Q: What does PET-OMat-S (machine-learned potential) give for rhombohedral TiSi3C4 (#160)?
A: The formation energy from the elements is -0.2 eV atom⁻¹.

Task: estimate the HSE06 result for cubic LiKSO4 (#216).
Answer: formation energy from the elements -2.0 eV atom⁻¹

Q: What does rVV10 give for trigonal ReNbS3Se (#156)?
A: The formation energy from the elements is -0.7 eV atom⁻¹.

Q: What does SevenNet-0 (machine-learned potential) give for tetragonal Cd3La2Ca (#123)?
A: The formation energy from the elements is -0.4 eV atom⁻¹.

Q: What does TM give for cubic Al2RhPt (#225)?
A: The formation energy from the elements is -1.0 eV atom⁻¹.

Q: What does PBEsol give for cubic Pt3ZrB (#221)?
A: The formation energy from the elements is -0.4 eV atom⁻¹.

Q: What does LDA give for trigonal AlSbO4 (#152)?
A: The formation energy from the elements is -2.0 eV atom⁻¹.

Task: estimate the LDA result for rhombohedral AlGa3In3Sb7 (#160) (remark: doubtful: it includes the strain energy of another functional's geometry).
Answer: formation energy from the elements -0.1 eV atom⁻¹

Q: What does r2SCAN give for triclinic KCs3H4O4 (#1)?
A: The formation energy from the elements is -1.4 eV atom⁻¹.

Task: estimate the PET-MAD-S 1.6+D3(BJ) (machine-learned potential) result for monoclinic AlTe (#12).
Answer: formation energy from the elements -0.4 eV atom⁻¹

Task: estimate the HSE06 result for Ba10SrLa (I4/mmm).
Answer: formation energy from the elements 0.1 eV atom⁻¹

Q: What does PET-OMat-S (machine-learned potential) give for rhombohedral PdCoGe4 (#166) (remark: doubtful: it relaxed to a cell whose proportions differ from the given one's by over 8%)?
A: The formation energy from the elements is -0.2 eV atom⁻¹.